Task: estimate the HSE06 hybrid DFT result for near-interface Zn_Al in an a-Al₂O₃/a-InGaZnO₄ stack (4.9 Å deep in the a-Al₂O₃ layer measured from interface 2, bonded to 5 O) (remark: one site in one model).
Answer: net magnetic moment (spin only) in charge state 0 1 Bohr magnetons, d(Zn–O), shortest bond of the Zn atom, q = 0 1.873 angstrom, intrinsic atomic orbital (IAO) partial charge of Zn in charge state 0 1.57 e and maximum Hirshfeld spin moment on a single atom (O), charge state 0 0.79 Bohr magnetons